Calculated properties

hexagonal NbWIr$_{6}$ (P$\bar{6}$m2), uniaxial strain ∥ [0001]: -2%
functional: rSCAN
density of states within about 0.2 eV of the Fermi level: 0.408 states/eV per atom

trigonal CrAuS2 (P-3m1, #164)
functional: r2SCAN meta-GGA
remark: doubtful: it includes the strain energy of another functional's geometry
formation energy: -0.42 eV/atom

trigonal ZrMo$_{3}$C$_{2}$N$_{2}$ (P$\bar{3}$m1), (11$\bar{2}$0) in-plane biaxial strain of +2%
functional: DFT-LDA
calculated band gap: 0.00 eV

rhodochrosite (manganese carbonate) (R$\bar{3}$c), (10$\bar{1}$0) in-plane biaxial strain of -0.5%
functional: LDA+U
net magnetic moment: 0.00 μB/atom